wurtzite GaN with 8.33% of the anions replaced by P, Ga48P4N44 supercell, cell shape and volume relaxed to zero stress by DFT-LDA (remark: not checked against measurements) => cell length a 3.207 Å, unit-cell edge c 5.229 Å
zinc-blende boron nitride, magnesium atom occupying a boron lattice site paired with a sulfur atom occupying a nitrogen lattice site, charge 0, atom: S with 3 B at 1.78 Å and 1 Mg at 2.16 Å, part of the defect by r2SCAN meta-GGA => net Bader charge on S in the ground state -1.38 e
a-SiO2 with 2.1 OSiMe3/nm² and 2.1 OH/nm², C atom (in C3H6O2; bonded to 2 O and C, and to C of the surface) of reacted EtCOOH (turned into C4H9O2 (with CH3 from the slab, on Si)), at a coverage of 0.69/nm² by PBEsol ΔSCF on r2SCAN+rVV10 geometries (remark: its lab check passed, but had no case like this; one small patch, and a learned potential made the glass; the surface is metastable, as it has a lower form; other products may be lower) => C 1s BE (vs. E_vac of the adsorbate-free surface, one-point calibration to experiment) 292.59 eV
clean GaAs(110), Si atom (bonded to 4 O) of intact adsorbed Si(OEt)4, at a coverage of 0.74/nm² by HSE06 ΔSCF on r2SCAN+rVV10 geometries (remark: not checked against measurements) => core-level Si 2p3/2 binding-energy shift (relative to Si bonded to 4 O in gaseous Si(OEt)4) 0.81 eV
*Si(CH3)3(OC(CH3)(CHC(CH3)(O))) → *acac + *Si(CH3)3 step on cobalt (0001), acac: acetylacetonate by harmonic transition-state theory on rev-vdW-DF2 (remark: this method missed its lab check on barriers) => log10 of the rate constant of the forward reaction in s⁻¹ at 200 °C 0.6, log10 of the rate constant of the forward reaction in s⁻¹ at 300 °C 2.6, log10 of the rate constant of the forward reaction in s⁻¹ at 400 °C 4.0, log10 of the site-normalized backward rate constant in s⁻¹ at unit coverages, 300 °C 2.4, log10 of the fraction of gas-phase collisions with the surface that lead to reaction at 300 °C -1.3
(111) face of bare iridium, ordered monolayer of the phosphonic acid C11H25O3P (R-PO(OH)2 → RPO3H* + ½ H2, R = undecyl), molecular coverage 4.49 nm⁻², 2 per periodic cell by BEEF-vdW on rev-vdW-DF2 geometries (remark: not checked against measurements) => work function of the unfunctionalized surface 5.72 eV
vacancy-compensated Ce-doped ZnO in the layered hexagonal phase, kept flat, with 2.08% Ce and 2.08% vacancies per cation site, no applied stress, one SQS realization with cell contents Zn46CeO48 by r2SCAN meta-GGA (remark: not checked against measurements) => cell length a 3.428 Å, unit-cell edge c 4.502 Å
ZrO2(-111) (monoclinic, hydroxylated, bridging OH at 4.5 nm⁻²), C atom (in C6H17HfN2O; bonded to 2 H, N and C; one of 2 alike) of the adsorbed product of the step O-Hf(NEtMe)3* + H2O → O-Hf(NEtMe)2(OH)* + HNEtMe (earlier: Hf(NEtMe)4 binds at O-H and loses NEtMe as HNEtMe), at a coverage of 0.75/nm² by PBEsol ΔSCF on r2SCAN+rVV10 geometries (remark: its lab check passed, but had no case like this; the product may have lower forms) => C 1s BE (vs. E_vac of the adsorbate-free surface, one-point calibration to experiment) 290.36 eV